Calculated properties

GGA-PBEsol predicts that the Cr1 Ru1 Ta6 (1 0 0) surface in I4/mmm (film thickness 11.2 Å) has a surface energy of 2.91 J/m².
r2SCAN+D3(BJ) predicts that a sheet of ZrSe2 in R-3m (4 layers) has a cleavage energy of 0.34 J/m².
r²SCAN predicts that O1 Pb3 Sb2 Sr1 in Imm2 has a density of 7.936 g/cm³, a mean distance to the nearest neighbour of 2.728 Å, a lattice constant a of 4.790 Å, a lattice constant b of 4.930 Å, a lattice constant c of 17.17 Å and a mean distance from Sr to its nearest neighbour of 2.430 Å.
HSE gives the (010) surface of CaMgF4 in C2/c (10.8 Å film) an ionization potential of 10.75 eV.
r2SCAN+rVV10 gives Hf3 Sn1 Te4 in I4mm a bulk modulus of 41 GPa.
BEEF-vdW gives the N4 Ti3 V2 (0 0 1) surface in C2/m (film thickness 12.4 Å) a work function of 4.05 eV.
PET-OMAD-S (machine-learned potential) predicts that a neutral Ag vacancy (next to 2 S) in Ag2TeS in Cmc21 (32-atom cell, from the pure elements) has a defect formation energy of 0.19 eV.
HSE gives an arsenic-on-antimony substitution in double perovskite Ca$_2$ScSbO$_6$ (1/4 substitution) (remark: doubtful: it includes the strain energy of another functional's geometry) a substitution energy of 0.89 eV.
PET-OMat-S (machine-learned potential) gives Mg4SeSTe2 in I-4 a volume of 29.3 Å³ per atom.
HSE12 gives the Nb8 Sn1 (1 0 0) surface in I4/mmm (film thickness 9.8 Å) a calculated band gap of 0.00 eV.
r²SCAN gives the Hf1 Ru3 Sc2 (1 0 1) surface in P4/mmm (film thickness 6.0 Å) a density of states within about 0.2 eV of the Fermi level of 0.564 states/eV per atom.
PBEsol+DMFT predicts that the Co1 Ni4 Pt4 (1 0 0) surface in I4/mmm (film thickness 7.9 Å) has a largest lasting moment of a d shell in the paramagnet of 1.692 μB and a largest instantaneous moment of a d shell of 1.956 μB.
r2SCAN+rVV10 predicts that a phosphorus-on-sulfur substitution (next to 2 Cd and 2 Mg) in Cd3 Mg3 S2 Te4 in P1 (1/6 substitution) has a net spin moment of the cell of 1 μB and a largest spin moment on one atom of 0.445 μB.
GGA-PBEsol gives TiCoNi6 in P4/mmm a density of states within about 0.4 eV of the Fermi level of 1.122 states/eV per atom, a spin polarisation near the Fermi level of -55.98 % and a largest spin moment on one atom of 1.881 μB.
GGA-PBEsol gives a neutral nitrogen vacancy (site 4 of 4) in N8 Ti1 Zr7 in P4/mmm (32-atom cell, chemical potentials of the pure elements) a defect formation energy of 3.60 eV.
HISS gives the As1 Cu3 Te4 (0 1 0) surface in Pmn2$_1$ (film thickness 14.3 Å) a density of states within about 0.2 eV of the Fermi level of 0.380 states/eV per atom.
PET-OMat-S (machine-learned potential) predicts that a silicon-on-boron substitution in B2 Cd1 Ge1 O6 in R-3 (1/8 substitution) has a substitution energy of 0.73 eV.
HISS predicts that the Al1 Mg1 Pd1 Pt1 (1 1 0) surface in F-43m (film thickness 13.1 Å) has a density of states within about 0.2 eV of the Fermi level of 0.336 states/eV per atom.
r²SCAN predicts that a hafnium-on-zirconium substitution (8-fold site) in Pt3 Zr5 in P6$_3$/mcm (1/20 substitution) has a substitution energy of 0.00 eV.
MACE-MPA-0 (machine-learned potential) gives LaZnAl in C2/m a volume of 23.5 Å³ per atom.
r²SCAN gives a bismuth-on-tin substitution in Mg6 Sn2 Sr1 in P4/mmm (1/8 substitution) a substitution energy of -0.07 eV.
GGA-PBEsol predicts that the Cu2 Ga1 Ni3 (1 0 0) surface in Cmmm (film thickness 7.3 Å) has a density of states within about 0.2 eV of the Fermi level of 0.756 states/eV per atom.
r2SCAN+rVV10 gives a lead-on-tin substitution (site 1 of 2) in Hf1 Se8 Sn2 Zr1 in P3m1 (1/6 substitution) a substitution energy of 1.05 eV.
HSE predicts that Ca6 Ge1 Si3 Sr2 in Pm has a mean distance from Ge to its 9 nearest neighbours of 3.251 Å and a mean distance from Si to its 9 nearest neighbours of 3.253 Å.